First-principles data

| formula | space group | case | functional | result |
|---|---|---|---|---|
| cubic LaCu2In | Fm-3m | -3% [111] uniaxial strain | DFT (PBEsol) | min. optical phonon freq. at Γ (imag. as negative) 81.54 1/cm |
| CoPt2Fe | Pmmm | - | DFT (PBE) | volume per atom 13.8 Å³ per atom |